Simulation summary

| crystal | symmetry | functional | result |
|---|---|---|---|
| Cs₂ClBr | P4/mmm | PBEsol+D3(BJ) | cell volume per atom 34.0 Å³ per atom |
| Sn₂HfRuO₆ | C2/m | vdW-DF2 | DOS near EF (about ±0.2 eV) 0.375 states/eV per atom; spin polarisation in the vicinity of the Fermi level -91.34 %; maximum local spin moment 1.264 μB |